Formula	Case	Theory	Remark	Distance from Hf to its nearest bonded Cl neighbour [angstrom]	Longest Hf–Cl bond length [angstrom]	Bond length between adsorbate Hf and surface N [angstrom]	Perpendicular height above the outermost heavy atom of the adsorbate-free substrate [angstrom]
(111) face of TiN with NH filling all positions of the missing next nitrogen layer	Hf atom (bonded to 4 Cl, and to 2 N of the surface) of intact adsorbed HfCl4, areal coverage of 1.08 per square nanometer	r²SCAN+rVV10	an idealized termination	2.46	2.48	2.28	1.9